Task: estimate the PET-OMAD-S (machine-learned potential) result for Si3TiV4 in #140.
Answer: heat of formation -0.63 eV atom⁻¹